First-principles data

hydrogen interstitial (H_i) in a-In-Ga-Zn-O with In:Ga:Zn = 1:4:1 (174-atom sample no. 3, Fermi level at the conduction band minimum, against ½H2) was studied in HSE06 (relaxed in HSE06) (remark: a learned potential made the glass; not checked against measurements; includes a lasting rearrangement of the glass), where its lowest formation energy over all sites for a hydroxyl next to two trapped electrons at charge -1 equals -0.07 eV.
the gas-phase reaction SiH2Cl2 → SiHCl2 + H was studied in a collision-limit estimate on ωB97M(2)//PBE0-D3(BJ) with Lindemann falloff (remark: not checked against measurements), where its log₁₀ kub (s⁻¹), upper bound at T = 300 °C and p(N2) = 100 Pa equals -20.3.
Within HSE06, Be-doped polar orthorhombic ZrO2 (Pca2₁) with Be on 9.38% of cation sites and charge-compensating vacancies on 4.69% of O sites (stress-free, one quasi-random Zr29Be3O61 cell) (remark: not checked against measurements; a more distorted form of the stress-free polar phase is lower) is found to have an average high-frequency dielectric constant ε∞ of 4.43.
A surface Zn atom (bonded to 3 O, and to Cl of the adsorbate; 1.1 Å below the adsorbate-free surface's top heavy atom; one of 2 alike) beside the adsorbed product of the step O-H* + ZrCl4 → O-ZrCl3* + HCl on hydroxylated (0001) slab of wurtzite ZnO (bridging OH: 5.6 nm⁻²) (coverage 0.92 per nm²) was studied in HSE06 ΔSCF on r2SCAN+rVV10 geometries (remark: its lab check passed, but had no case like this; the slab has an unscreened polarization field; the slab's own field lowers the top's lines by roughly 0.2 eV against the substrate's; the product may have lower forms), where its Zn 2p3/2 relative binding energy (substrate line set to zero) equals 0.53 eV.
A pair made of a substitutional Sn impurity at the Si site and a substitutional Mg impurity at the Si site in low quartz (SiO2) (net spin 2 μB at charge +2 and 1 μB at charge +1, in a metastable form at charge +1) was studied in HSE06 (remark: it has rearranged away from the named sites; the same atoms are lower as another defect), where its (+/2+) defect level above the top of the valence band equals 0.40 eV and its (+/2+) defect level below the bottom of the conduction band equals 7.42 eV.
Within LC-ωPBE-D3(BJ)/SMD//B3LYP-D4, the aqueous cleavage of the Ge-O bond of Ge(OH)3-OSiH3 (a cluster model of SiGe's oxide) by two HF (3 further explicit waters, etchant at 1 mol/L, its parts already together, associative path) (remark: this method missed its lab check) is found to have a ΔG‡ at 25 °C (maximum rise in G from the reactants or any prior minimum) of 51.9 kJ mol⁻¹ and a lg(k/s⁻¹) per bond from Eyring theory at 25 °C and c(preassociated etchant) = 1 mol/L of 3.7.
A Ga atom (bonded to 4 O; 2.62 Å from the defect) at interstitial H (charge +1; as a hydroxyl; nearest metals Zn at 2.4 Å, Zn at 2.5 Å, Ga at 2.6 Å, In at 2.7 Å and In at 2.8 Å) in amorphous In-Ga-Zn oxide (In:Ga:Zn = 4:2:3) was studied in HSE06 on r2SCAN geometries (remark: such values missed their lab check; a learned potential made the glass), where its ⁷¹Ga quadrupole coupling constant (C_Q) equals 10.2 MHz.
Within LAK on r2SCAN geometries, interstitial H (charge 0; as H on metal; nearest metals Zn at 1.8 Å, Ga at 2.5 Å, Ga at 2.6 Å, Ga at 2.8 Å and Zn at 2.9 Å) in amorphous form of InGaZnO4 (remark: not checked against measurements; a learned potential made the glass; the structure isn't a minimum in HSE06; this form is never the stable one in HSE06) is found to have a root-mean-square width of the entire electron spin resonance spectrum arising from indium, gallium and hydrogen hyperfine interactions of 19.5 mT, a residual In, Ga and H hyperfine-induced ESR width without the dominant nucleus (SD of the full spectrum about its centre) of 3.8 mT and a spin PR (fraction of the ~170-atom supercell) of 0.030.
a free pair of neutral hafnium and tantalum atoms (lowest electronic state found, relative to the separate atoms) was studied in scalar-relativistic PBE0 (remark: not checked against measurements), where its potential energy of interaction with the atoms 0.4 Å apart equals 9978.4 eV, its potential energy of interaction with the atoms 0.45 Å apart equals 6944.8 eV, its potential energy of interaction with the atoms 0.5 Å apart equals 4894.4 eV, its potential energy of interaction with the atoms 0.6 Å apart equals 2495.3 eV, its potential energy of interaction with the atoms 0.7 Å apart equals 1330.3 eV and its potential energy of interaction with the atoms 0.8 Å apart equals 748.1 eV.
Within harmonic transition-state theory on rev-vdW-DF2, the reaction Ti(CH3CH(CH3)O)2* → Ti(CH3CH(CH3)O)* + CH3CH(CH3)O* on N/Ti-terminated TiN(100) (remark: this method missed its lab check on barriers) is found to have a log10 of the rate constant of the forward reaction in s⁻¹ at 200 °C of -9.9, a log10 of the rate constant of the forward reaction in s⁻¹ at 300 °C of -6.0, a log10 of the rate constant of the forward reaction in s⁻¹ at 400 °C of -3.2 and a log10 of the backward rate constant in site⁻¹ s⁻¹ at 300 °C and unit coverages of 9.7.
Within a mean-field microkinetic model on rev-vdW-DF2 (worse than guessing on published processes), thermal ALD of Mo on Mo(110) using sequential pulses of Cp2MoH2, O3 and H2 (doses: 10 Pa for 2 s then 100 Pa for 10 s then 100 Pa for 10 s, with 5 s purges) (remark: this model missed its lab check; the model has no sink for the precursor's carbon, so any that stays limits growth; saturation is unsure, as dense layers rebuild the surface; self-limited growth) is found to have a net number of Mo atoms deposited per unit area per cycle at 400 °C of 1.5 atoms/nm².
Within RPA@PBEsol//r2SCAN+rVV10, SiMe3(OMe) adsorbed on hydroxylated monoclinic HfO2(-111), with 2.3 terminal OH and 2.3 bridging OH per nm² (coverage 0.76 per nm², intact) (remark: not checked against measurements; at best metastable, as a reacted form is lower in r2SCAN+rVV10) is found to have an E_ads (negative for stable adsorption) of -1.13 eV.
SiH3SiHSiH3* dissociation to SiH3SiH* + SiH3* on Si-terminated TiSi2 (C54) (111) was studied in rev-vdW-DF2 (remark: the saddle has no imaginary mode on a rigid slab), where its d(Si–Si) at the saddle point for the bond being cleaved equals 2.67 Å, its net QTAIM charge on the adsorbate in the transition state equals -0.74 e and its ZPE correction to the forward barrier equals -0.08 eV.
Within transition-state theory on r2SCAN+rVV10, the reaction SiF4(g) → SiF3* + F* (dissociative adsorption; SiF3 goes to the C atom and F to the Si atom) at an atom of a step's edge and a top atom bonded to it (bare C and bare Si) on bilayer-stepped 4H-SiC(0001), otherwise H-saturated (2.62 nm² cell) (remark: this method missed its lab check on barriers) is found to have a base-10 logarithm of the per-site rate (s⁻¹, per free site) of barrier crossing from the gas at 1 Torr and 1100 °C of 2.8, a base-10 logarithm of the per-site rate (s⁻¹, per free site) of barrier crossing from the gas at 1 Torr and 1350 °C of 2.8 and a base-10 logarithm of the per-site rate (s⁻¹, per free site) of barrier crossing from the gas at 1 Torr and 1600 °C of 2.8.
Within ωB97M-V//r2SCAN+rVV10, SiPh(OMe)3 adsorbed on amorphous Al2O3 with 7.2 OH per nm² (coverage 0.45 per nm², intact) (remark: not checked against measurements; one small patch, and a learned potential made the glass; the surface is metastable, as it has a lower form) is found to have an E_ads (negative for stable adsorption) of -1.79 eV.
adsorbed cyclic CH2CH2CH2CH2CH2 on the HfN(100) surface exposing both Hf and N was studied in rev-vdW-DF2 (remark: this method missed its lab check on binding energies; the program warned about an electronic state), where its harmonic Gibbs free energy of adsorption at 10 Pa and 200 °C equals 0.67 eV, its harmonic Gibbs free energy of adsorption at 10 Pa and 300 °C equals 0.90 eV and its harmonic Gibbs free energy of adsorption at 10 Pa and 400 °C equals 1.13 eV.
A Zr interstitial in diamond cubic Si (charge +2, spin 1, about C3v symmetry, nucleus: Si with 4 Si at 2.35 to 2.53 Å and 1 Zr at 2.79 Å, 2.79 Å from the atom with the most spin, mean of 3 alike) was studied in HSE06 (remark: the isotropic part lacks core polarization), where its ²⁹Si a_iso equals 3.54 MHz and its silicon-29 dipolar hyperfine coupling constant (A∥ − A_iso)/2 equals -2.28 MHz.
A Zn interstitial in macedonite (TiPbO3) was studied in r2SCAN with HSE06 band edges (remark: a lower state may be missing; such peaks were too low in GaN), where its peak emission energy Eem for hole capture at charge +1 (if radiative) equals 1.74 eV.
the decomposition of surface-bound CH3NCH2 to surface-bound CH3NCH and hydrogen adatom on W(110) was studied in optB88-vdW//rev-vdW-DF2 (remark: not checked against measurements), where its surface reaction energy ΔE, each adsorbate in its own cell equals -0.64 eV.
Within B2GP-PLYP-D3(BJ)//ωB97X-D3(BJ), the gas-phase dissociation CH3CO → CH2=C=O + H (parent molecule: acetyl radical) (remark: not checked against measurements) is found to have a bond strength (BDE, 0 K) of 1.75 eV.
a free pair of neutral carbon and cadmium atoms (lowest electronic state found, relative to the separate atoms) was studied in scalar-relativistic ωB97M-V (remark: not checked against measurements), where its potential energy of interaction with the atoms 1.6 Å apart equals 2.319 eV, its potential energy of interaction with the atoms 1.8 Å apart equals 0.144 eV and its potential energy of interaction with the atoms 2 Å apart equals -0.648 eV.
interstitial molecular O2 in amorphous gallium zinc oxide (Ga:Zn = 1:2) (at a site beside a void where it rests at charge 0 as a triplet O2 molecule, with O bonded to no metal, and O bonded to no metal, Fermi level at the conduction band minimum, against O2 gas) was studied in HSE06 (remark: a learned potential made the glass; not checked against measurements, and a related check on crystals missed; without dispersion; one site in one model), where its charged-state formation energy (q = 0) equals 0.20 eV and its charged-state formation energy (q = -1) equals -0.43 eV.
Within RPBE, a substitutional C impurity at the Pt site in Al2Pt (space group Fm-3m) (remark: not checked against measurements) is found to have a formation energy above that of the most favorable C site, at the Pt-rich extreme where the formation energy of a native defect falls to zero of 0.00 eV, a formation energy above that of the most favorable C site, at the Al-rich extreme where the formation energy of a native defect falls to zero of 0.00 eV and a formation energy relative to the most stable C site, at the midpoint of the chemical potential range of 0.00 eV.
the gas-phase dissociative ionization e⁻ + 1-C4H8 → CH3CHCHCH2 + H⁺ + 2 e⁻ (parent molecule: 1-butene) was studied in CCSD(T)//ωB97X-D3(BJ), where its thermodynamic threshold energy at 0 K equals 17.17 eV.